We ran r2SCAN+rVV10 on Fm-3m VN(100) on Fm-3m Ir(100) and found that its work of separation is 3.74 J/m^2, its minimum distance across the interface d_min is 2.05 angstrom and its contact potential difference Φ(VN) − Φ(Ir) is -2.13 eV.

When crystalline NbC on amorphous ZrO2 with 4.5 O/nm² between them is calculated with r²SCAN (remark: a learned potential made the glass; this method failed its lab check), the effective work function (EWF) is 3.883 eV.

When P6/mmm SrAg5(0001) on R-3c Al6Ge5(10-11) is calculated with r2SCAN+rVV10, the minimum distance across the interface d_min is 2.57 angstrom.

We ran r2SCAN+rVV10 with HSE06 band edges on rhombohedral MoS2(0001) on a CaPtF6(01-12) substrate and found that its valence band offset (MoS2 relative to CaPtF6) is 3.19 eV and its conduction band offset (MoS2 relative to CaPtF6) is -0.05 eV.

When CrSBr(001) on a MgSe2(100) substrate is calculated with r2SCAN+rVV10 with HSE06 band edges, the valence band offset (CrSBr relative to MgSe2) is -1.12 eV and the conduction band offset (CrSBr relative to MgSe2) is -2.05 eV.

When the CoSi(001)/Rh(111) interface is calculated with r2SCAN+rVV10 (remark: this method failed its lab check), the work of separation is 4.38 J/m^2, the metal–substrate work of adhesion W_a (not exceeding 2σ_metal) is 4.38 J/m^2 and the contact angle is 50 degrees.

When Si in place of Ga at the interface of TiN(111) on GaN(10-10) (0.76×10¹⁴ per cm²) is calculated with r²SCAN (remark: another sort of site lies lower; the reference site may not be converged; an idealized interface; this method failed its lab check on Si and Ge), the E_seg (relative to bulk GaN) is -1.62 eV.

We ran r2SCAN+rVV10 on BeO(11-20) on VN(100) (remark: an idealized interface; this method failed its lab check) and found that its static (relaxed-ion) inverse interfacial capacitance is 0.4 m²/F and its interface contribution to EOT (relaxed ions) is 0.1 angstrom.